## Be-doped rock-salt MgO (8 Be replacing Mg in 16 formula units), one SQS supercell relaxed to zero stress, P1 symmetry
DFT (PBEsol) results
remark: not checked against measurements; the rock-salt cell is probably only metastable; the rock-salt cell is far from its ideal form
lowest zone-centre optical mode frequency (32-atom cell, LO–TO splitting neglected): 120 1/cm